Calculated properties

* V_O + H near the interface of a-HfO2 on a-InGaZn4O7, 1.0 Å into the amorphous HfO2 from interface 1: DFT-r2SCAN (remark: one site in one model; the defect moves or rebonds away from this site; a lower structure may be missing; the passivant doesn't stay bonded at the defect; includes a wider rearrangement of the stack; its depth differs with its charge; not checked against measurements) binding energy of H relative to interstitial H at 4.7 Å into the amorphous HfO2, positive for bound, E_F at the a-InGaZn4O7 VBM -1.02 eV, binding energy (positive if bound) relative to interstitial H 4.7 Å into the amorphous HfO2, Fermi level at mid-gap of amorphous InGaZn4O7 -1.02 eV, binding energy versus interstitial H 4.7 Å into amorphous HfO2, positive if bound, n-type limit with E_F at the a-InGaZn4O7 CBM -1.02 eV